At the DFT-LDA level, TlInAl2Br8 (P-1) (remark: doubtful) shows a harmonic mean of the directional hole effective masses of 1.102 m0.

According to r²SCAN, Mg2Zn2Si4P3N5 (P1) has a harmonic mean of the directional hole effective masses of 1.789 m0.

According to PBE+D3(BJ), a nanosheet of HfPt3S3Se5 (Pm) (1 layer thick) has a harmonic mean of the directional hole effective masses of 0.300 m0.

According to LAK, a nanosheet of PtZnO2 (P4/nmm) (1 layer thick) has a harmonic mean of the directional hole effective masses of 1.321 m0.

According to PBE+D3(BJ), a nanosheet of In2TeSe (Cm) (2 layers thick) has a harmonic mean of the directional hole effective masses of 1.927 m0.

At the GGA-PBE level, ScAlBr2Cl4 (P-1) shows a harmonic mean of the directional hole effective masses of 1.131 m0 and a formation energy referenced to the R-3 phases of ScAlCl6 and ScAlBr6 of 8.833 meV atom⁻¹.

According to mBJ, BeZnGe2As2P2 (C2) has a harmonic mean of the directional hole effective masses of 0.255 m0.

At the GGA-PBEsol level, Cs4Pb4BrCl11 (Pm) shows a harmonic mean of the directional hole effective masses of 2.193 m0 and a formation energy referenced to the Pnma phases of CsPbBr3 and CsPbCl3 of 0.494 meV atom⁻¹.

According to GLLB-SC, SnGeSi10 (Cm) has a harmonic mean of the directional hole effective masses of 0.211 m0.

According to optB86b-vdW, yttrium niobate (P21) has a harmonic mean of the directional hole effective masses of 1.802 m0.

At the PBE+D3(BJ) level, a nanosheet of WMoS3Se (Cm) (1 layer thick) shows a harmonic mean of the directional hole effective masses of 0.528 m0.

At the GGA-PBEsol level, HfZr2O6 (C2) (remark: doubtful) shows a harmonic mean of the directional hole effective masses of 2.111 m0.

At the GGA-PBEsol level, Lu3GaO6 (R-3) shows a harmonic mean of the directional hole effective masses of 1.947 m0, a Voigt–Reuss–Hill shear modulus of 68.92 GPa, a Hill-averaged Young's modulus of 181.9 GPa, a stiffness matrix element C11 of 282.9 GPa, a stiffness matrix element C12 of 109.9 GPa and a stiffness matrix element C13 of 128.5 GPa.

At the PBE+D3(BJ) level, Mo3Se2S4 (P1) shows a harmonic mean of the directional hole effective masses of 0.776 m0 and a formation energy referenced to the R3m phases of MoSe2 and MoS2 of -0.586 meV atom⁻¹.

At the revPBE level, TiSiC2 (P3m1) shows a harmonic mean of the directional hole effective masses of 1.728 m0.

At the DFT-LDA level, Zn4Sn2SiGeN8 (P1) shows a harmonic mean of the directional hole effective masses of 0.525 m0.